First-principles data

* 4H-SiC, Co dopant on a Si site (Co_{Si}), polytype 4H, site Si_h, q = +1, N_def = 1E20 cm^-3, carrier scattering excluded: HSE06 (partly with r2SCAN force constants) + T-matrix and Boltzmann transport (remark: the same calculation in r2SCAN missed its lab check on dopants that give free carriers; the defect's scattering is probably a little low; from a small supercell, whose images affect the defect strongly) 300 K lattice thermal conductivity k⊥c 262 W m⁻¹ K⁻¹, lattice contribution to the thermal conductivity in the c direction at room temperature 231 W m⁻¹ K⁻¹